First-principles data

With r²SCAN, we obtain for LaGdO₂S in P3m1, trigonal a largest spin moment on one atom of 6.758 μB. With r²SCAN, we obtain for neutral v_Ga (site 3 of 3) in Ga₇Te₁₀ in R32, rhombohedral (supercell size: 34 atoms, chemical potential limit: Te-rich) a defect formation energy of 0.97 eV. With MS2, we obtain for a (110) slab of CuSn₄ in Ccce, orthorhombic (5.5 Å thin film) (remark: doubtful: it includes the strain energy of another functional's geometry) a surface energy of 0.52 J/m2. Calculations on a (112̄0) slab of ordered MgS₀.₅Se₀.₅ in P3m1, trigonal (10.3 Å thin film) with HSE06 yield a calculated smallest direct gap of 3.898 eV. Calculations on a (100) slab of PrSbTe in P4/nmm, tetragonal (4.3 Å thin film) with PBEsol yield a density of states within about 0.2 eV of the Fermi level of 2.211 states/eV per atom, a spin polarisation near the Fermi level of 94.22 % and a largest spin moment on one atom of 1.987 μB. With LDA, we obtain for a (110) slab of IrInBi in F4̄3m, cubic (4.6 Å thin film) a surface energy of 0.94 J/m2. Calculations on FeMo₃ in Fm3̄m, cubic with PBE yield an energy of formation of 0.14 eV/atom. Calculations on O substituting for N (next to 2 Nb and 4 Ti) in Ti2Nb2CN3 in I4/mmm (1 in 12) with LDA yield a lattice constant a of 4.309 Å, a lattice constant c of 8.579 Å, a mean distance from the doped site to its 6 nearest neighbours of 2.254 Å and a change in volume per atom of 0.305 %. Calculations on a (100) slab of WHfO₄ in Pmn2₁, orthorhombic (6.1 Å thin film) with PBE yield an electron affinity of 3.39 eV. Calculations on a (112̄0) slab of GaAl₂P₃ in P3m1, trigonal (9.7 Å thin film) with revPBE yield an electron affinity of 4.42 eV. Calculations on the (010) surface of monoclinic NbTe2 in C2/m (5.4 Å film) with PBE yield a work function of 5.14 eV. With PBE+D3(BJ), we obtain for SnPtS₄ in P2/m, monoclinic a hole mass (harmonic mean over directions) of 0.503 m_e, a shear modulus (Hill average) of 30.32 GPa, a Young's modulus (Hill average) of 74.38 GPa and a Poisson's ratio (Hill average) of 0.227. With PBEsol, we obtain for a neutral In interstitial in In2AlP3 in P3m1 (24-atom cell) (remark: doubtful) a net spin moment of the cell of 0.220 μB and a largest spin moment on one atom of 0.011 μB. With PBEsol, we obtain for a (001) slab of IrPd₂NiGe₂ in P4̄m2, tetragonal (6.4 Å thin film) a surface energy of 1.41 J/m2. With BLYP, we obtain for a (100) slab of TiNbO₄ in I4̄m2, tetragonal (5.9 Å thin film) a work function of 3.20 eV. Calculations on a (001) slab of CrB-type nickel monoboride (8.9 Å thin film) with PBE yield a work function of 5.21 eV. With SevenNet-l3i5 (machine-learned potential), we obtain for P substituting for N in TaN in P63/mmc (1 in 18) a substitution energy of 1.70 eV. Calculations on S_Te (site 3 of 5) in Mg₂BeCd₂Te₅ in Cm, monoclinic (1/15 substitution) with r²SCAN yield a substitution energy of -0.92 eV. Calculations on ordered AlP₀.₅As₀.₅ in R3m, rhombohedral with PBE+D3 yield a mean electron mass of 0.33 m_e. With PBE+D3(BJ), we obtain for an ultrathin sheet of ScBiSb₂Te₆ in Pm, monoclinic (2L) (remark: doubtful) a hole mass (harmonic mean over directions) of 0.464 m_e. With LDA, we obtain for a (112̄0) slab of NbSi₂C₃ in P3m1, trigonal (7.9 Å thin film) (remark: doubtful: it includes the strain energy of another functional's geometry) a surface energy of 2.44 J/m2. Calculations on a (0001) slab of aluminium oxide (Al₂O₃) in P3₁21, trigonal (8.3 Å thin film) with r²SCAN yield an ionization energy of 7.30 eV. Calculations on P_Ge (site 3 of 5) in ordered Si₀.₃₇₅Ge₀.₆₂₅ in P3m1, trigonal (5% P-doped) with PBEsol yield a lattice constant a of 3.946 Å, a lattice constant c of 12.81 Å, a mean distance from the doped site to its 4 nearest neighbours of 2.357 Å and a change in volume per atom of -0.853 %. Calculations on ZrSn₃O₈ in R3̄, rhombohedral with rigid-ion Morse (force field) yield a bulk modulus of 242 GPa.